DFT results

Calculations on an O atom (bonded to 2 In and 1 Ga at 1.82 to 2.09 Å) in melt-quenched amorphous InGaZnO4 (quench rate 270 K/ps) (pristine structure from quench run 8) with r2SCAN with semicore states (remark: such values missed their lab check; a learned potential made the glass) yield a C_Q(¹⁷O) of 5.71 MHz.
Calculations on nickel diffusion by exchange with a vacancy in HfN in Fm-3m, No. 225 (substitutional on the Hf site, paired with a Hf vacancy, chemical potentials limited by the elemental phases or spontaneous vacancy formation, competing compounds neglected) with PBEsol on r2SCAN geometries (remark: the same calculation in r2SCAN missed its lab check; diffusion in real samples may be far faster) yield an activation energy for diffusion including vacancy formation in the hafnium-rich limit of 4.82 eV and an activation energy for diffusion including vacancy formation in the nitrogen-rich limit of 2.93 eV.
Calculations on N_i–Si_Hf in monoclinic HfO2 (charge +2, C1 symmetry, local vibrational mode: the 3rd highest of 4, mainly a stretch of O-Si) with HSE06 at r2SCAN's lattice (remark: its lab check passed, but had no case like this) yield a vibrational frequency in the harmonic approximation of 972 cm-1.
Calculations on an O atom (bonded to 4 In; 3.77 Å from the defect) at interstitial H (charge +1; as a hydroxyl; nearest metals In at 2.5 Å, In at 2.6 Å, In at 2.7 Å, In at 2.7 Å and In at 2.7 Å) in amorphous In2O3 (a-In2O3) with HSE06 on r2SCAN geometries (remark: such values missed their lab check; a learned potential made the glass; the sign means little, as η is near 1) yield a C_Q(¹⁷O) of 2.16 MHz.